Simulation summary

| Formula | Symmetry | System | Method | Remark | Result |
|---|---|---|---|---|---|
| niobium nickel silicide NbNiSi | Pnma, no. 62 | (100) face, t_film = 9.3 Å | vdW-DF-cx | doubtful: it includes the strain energy of another functional's geometry | surface energy σ 3.43 J m⁻² |
| intermetallic SrSc4Ni5 | P4/mmm, no. 123 | - | MACE-MPA-0 (machine-learned potential) | - | formation enthalpy -0.37 eV atom⁻¹ |
| zirconium niobium boride ZrNbB2 | C2, no. 5 | substitutional C on the B site (9-fold site), sublattice concentration 1/14 | r2SCAN | - | substitutional energy 0.93 eV |
| cadmium zinc selenide Cd5Zn2Se7 | R3m, no. 160 | substitutional Ag on the Cd site (site 3 of 5), 6.67% Ag doping | r2SCAN | - | length of lattice vector a 4.220 Å; cell length c 73.27 Å; average bond length at the dopant site (4 nearest neighbors) 2.601 Å; volume change per atom -0.502 % |
| Sn5S6Se4 | - | two-dimensional crystal | HSE06 | - | calculated max. energy gap near EF 1.784 eV; calculated HOMO-LUMO energy gap ΔEHL 1.784 eV |
| HfCoAl2 | - | (001) film, about 13 Å thick (on the ordered crystal's own axes), with Sn for the outermost Al | LDA | - | WF 4.63 eV |
| MgZn4Se4Te | Cm | (010) surface, 8.2 Å film | PBEsol | - | VBM depth below vacuum 5.68 eV |
| ZnSnBi2 | I-42d | (110) surface, 4.6 Å film | PBEsol | - | VBM depth below vacuum 4.47 eV |
| IrCu3 | R-3m | - | r2SCAN | doubtful | ⟨vF⟩ 4.908 10⁵ m/s |
| ZrVS4 | Pc | (010) surface, 18.1 Å film | BLYP | doubtful: it includes the strain energy of another functional's geometry | surface energy σ 0.42 J m⁻² |
| SnGeBi4Te8 | P2/m | - | LDA | - | CBM effective mass 0.12 m0 |
| (110) intermetallic Sc5AuAl4 surface | P4/mmm, no. 123 | t_film = 4.8 Å | r2SCAN | - | surface energy σ 1.32 J m⁻² |